With DFT (PBEsol), we obtain for rhombohedral MgHgZn$_{3}$Te$_{5}$ (R3m) a CBM effective mass of 0.06 m_e. With MACE-MPA-0 (machine-learned potential), we obtain for MgZn4S3Te2 (R3m) a cell volume per atom of 24.6 Å³ per atom.